{"formula": "amorphous HfO2 on amorphous In2O3", "case": "Hf atom (bonded to 5 O at 2.01 to 2.19 Å and 1 F at 2.11 Å; bonded to the added F; 5.7 Å into the amorphous HfO2 from the other interface) at an O vacancy with added F (charge +1; 5.5 Å into the amorphous HfO2 from the interface) in a stack", "xc": "r2SCAN ΔSCF on HSE06 geometries", "remark": "atoms' shifts narrowly missed their lab check; one small model of the interface; the frozen core made Hf's shifts 21% too large in test molecules", "core-level Hf 4f binding-energy shift (relative to the mean line inside the amorphous HfO2 without the defect) [eV]": 0.49}
{"formula": "pentatitanium trisilicide (Ti₅Si₃)", "sg": "P6₃/mcm", "case": "B in an interstitial position, under 1 bar each of B2H6 and H2, if no compound forms", "xc": "RPBE on rescaled r2SCAN geometries", "remark": "not checked against measurements; beyond the dilute limit, so only a formal value", "log10 of the solubility in B atoms per host atom (100 °C)": 18.5, "log10 of the solubility in B atoms per host atom (400 °C)": 12.2, "log10 of the solubility in B atoms per host atom (800 °C)": 9.3}
{"formula": "wolfram (W)", "sg": "Pm3̄n", "case": "Li in an interstitial position", "xc": "r2SCAN", "Bader charge of Li [e]": 0.74, "magnetic moment of Li [μB]": 0, "relaxation volume [Å³]": 9.5, "shortest Li-W distance [Å]": 2.12}
{"formula": "surface reaction Al(C₂H₅)₃I* + Cu* → Al(C₂H₅)₂I* + Cu(C₂H₅)* on η2-CuAl(001) (setting b < c < a) with a mixed Al/Cu surface termination", "xc": "rev-vdW-DF2", "remark": "this method missed its lab check; the path's real top is probably higher; only an estimate, as no saddle converged", "activation barrier from the separately adsorbed reactants [eV]": 0.73}